First-principles data

According to DFT-r2SCAN, AuSn (Pnma) has a states at Fermi level with spin-orbit coupling of 0.43 per eV per atom.